Simulation summary

- intermetallic Ta₃W₂Mo (100) surface (P2/m), t_film = 11.2 Å: HSE06 (remark: doubtful: it includes the strain energy of another functional's geometry) specific surface energy 3.56 J m⁻²
- intermetallic Zr₄FeCu₃ (110) surface (P4/mmm), t_film = 6.8 Å: r2SCAN (remark: doubtful) specific surface energy 1.75 J m⁻²
- intermetallic Ru₂CoAl₂ (101) surface (I4/mmm), t_film = 9.0 Å: PET-OMat-S (machine-learned potential) specific surface energy 2.38 J m⁻²
- IrCo2AgAl4 (R-3m), (11-20) surface, 4.2 Å film: SevenNet-l3i5 (machine-learned potential) specific surface energy 1.48 J m⁻²